Computed values

Q: What does r²SCAN give for Ag<sub>2</sub>SiS<sub>3</sub> (No. 36)?
A: The reciprocal of the direction-averaged inverse hole effective mass is 1.090 m_0 and the median optical excitation energy is 5.958 eV.

Task: estimate the r²SCAN+D3(BJ) result for Ga<sub>4</sub>TeSe<sub>2</sub>S (No. 10).
Answer: reciprocal of the direction-averaged inverse hole effective mass 0.337 m_0

Q: What does MGGAC give for MgSiPAs (I212121)?
A: The reciprocal of the direction-averaged inverse hole effective mass is 0.384 m_0.

Q: What does r²SCAN give for Sc<sub>2</sub>Si<sub>2</sub>O<sub>7</sub> (No. 14) (remark: doubtful)?
A: The reciprocal of the direction-averaged inverse hole effective mass is 2.037 m_0.

Task: estimate the r²SCAN result for AlB<sub>2</sub>AsPSb (No. 8).
Answer: reciprocal of the direction-averaged inverse hole effective mass 0.270 m_0, isotropic shear modulus μ (Hill approximation) 75.97 GPa, VRH-averaged elastic modulus E 182.5 GPa, mixing enthalpy with respect to P3m1 AlB<sub>2</sub>P<sub>2</sub>Sb and P3m1 AlB<sub>2</sub>As<sub>2</sub>Sb 0.844 meV/atom, Poisson's ratio ν<sub>H</sub> in the Hill approximation 0.201 and estimated Vickers hardness (empirical correlation) 11.47 GPa

Q: What does r²SCAN give for CrBO4 (I-4) (remark: doubtful)?
A: The reciprocal of the direction-averaged inverse hole effective mass is 4.234 m_0.

Task: estimate the rSCAN result for Pb<sub>5</sub>S<sub>3</sub>Te<sub>2</sub> (No. 166).
Answer: reciprocal of the direction-averaged inverse hole effective mass 0.172 m_0

Task: estimate the PBEsol result for BaSrAl<sub>4</sub>S<sub>4</sub>Se<sub>4</sub> (No. 21).
Answer: reciprocal of the direction-averaged inverse hole effective mass 0.800 m_0, isotropic shear modulus μ (Hill approximation) 20.53 GPa, VRH-averaged elastic modulus E 51.66 GPa, highest Γ-point phonon frequency of the simulation cell 474.1 cm⁻¹, mixing enthalpy with respect to Cccm BaAl<sub>2</sub>S<sub>2</sub>Se<sub>2</sub> and Cccm SrAl<sub>2</sub>S<sub>2</sub>Se<sub>2</sub> 2.561 meV/atom and Poisson's ratio ν<sub>H</sub> in the Hill approximation 0.258